Calculated properties

- fluorinated m-HfO₂(1̄11) slab with 18.3 F atoms per nm² of surface, surface Hf atom (bonded to 4 F and O, and to 2 O of the adsorbate; 0.3 Å above the adsorbate-free surface's top heavy atom) beside intact adsorbed Si(OEt)4, surface coverage 0.76 nm⁻²: r2SCAN+rVV10 (remark: the surface is metastable, as it has a lower form; a bond of the surface opens) shortest bond length Hf-F 1.90 Å, longest bond length Hf-F 2.17 Å, bond length Hf-O 2.16 Å, shortest bond length Hf-O (to the adsorbate) 2.26 Å, longest bond length Hf-O (to the adsorbate) 2.28 Å